Simulation summary

Li2HgSiSe4 in Aem2, No. 39 by HISS (remark: doubtful: it includes the strain energy of another functional's geometry) => energy difference ΔE with respect to the I-42m ordered configuration -0.567 meV/atom
Cu2CdSnTe4 in I-4, No. 82 by PBEsol (remark: doubtful: it relaxed to a cell whose proportions differ from the given one's by over 8%) => energy difference ΔE with respect to the I-42m ordered configuration 2.312 meV/atom
Zn4S2SeTe in Aem2, No. 39 by r2SCAN => energy difference ΔE with respect to the I-42m ordered configuration -7.609 meV/atom
AgNaIn2Te4 in Pmm2, No. 25 by PBEsol => energy difference ΔE with respect to the I-42m ordered configuration -2.978 meV/atom
BeCu2ZrS4 in Ama2 by r2SCAN => energy difference ΔE with respect to the I-42m ordered configuration -27.91 meV/atom
Cu2CdGeS4 in Aem2, No. 39 by HSE06 => energy difference ΔE with respect to the I-42m ordered configuration 23.42 meV/atom
Ag2HgSnTe4 in Pmm2, No. 25 by PBEsol+D3(BJ) (remark: doubtful: it includes the strain energy of another functional's geometry) => energy difference ΔE with respect to the I-42m ordered configuration 23.82 meV/atom
In3AlSb4 in Pc by r2SCAN+rVV10 (remark: doubtful: it includes the strain energy of another functional's geometry) => energy difference ΔE with respect to the I-42m ordered configuration 3.308 meV/atom